First-principles data

DD-r²SCANH gives Mg15PTe16 (R3m) a calculated widest band gap in the vicinity of the Fermi level of 1.877 eV, a calculated energy gap between occupied and unoccupied states of 1.877 eV and a largest on-site spin moment of 0.299 μ_B.

MACE-MPA-0+D3(BJ) (machine-learned potential) gives Zr2TiPtS8 (P2/m) a formation energy from the elements of -1.21 eV per atom.

r2SCAN predicts that Pt_Ti (site 3 of 4) in VTiO3 (P1) (1 in 8) (remark: not the ground state; doubtful: two programs disagree under PBEsol) has a total spin moment ms of the cell of 18 μ_B.

rVV10 predicts that an isolated sheet of Nb2TiSnS8 (Cm) (2 layers) has a WF of 5.92 eV.

WC predicts that v_Zr[0] (site 1 of 2) in V2Zr3C5 (R-3m) (40-atom cell) has a density of states N(E) averaged over approximately EF ± 0.4 eV of 0.397 states/eV per atom.

LDA predicts that S_Se[0] in Cd2SSe (Pmmn) (32-atom cell, from the pure elements) (remark: doubtful: it includes the strain energy of another functional's geometry) has a defect formation energy of -0.16 eV.

PBEsol predicts that the (11-20) SnCdPb3S5 surface (R3m) (6.1 Å film) has a calculated E_gap of 0.31 eV.

PBEsol predicts that V_In[0] (site 1 of 3) in AlInPSb (Pmm2) (24-atom cell) (remark: doubtful) has a total spin moment ms of the cell of 0.100 μ_B and a largest on-site spin moment of 0.018 μ_B.